{"compound": "α-cristobalite SiO₂(101) surface with 4.9 NH₂/nm²", "system": "reaction N-H* + GaMe3 → N-GaMe2* + CH4 (first ligand exchange), 1.63 nm² cell", "method": "r²SCAN+rVV10", "remark": "the surface is metastable, as it has a lower form", "length of the new Ga-N bond in the product [Å]": 1.85}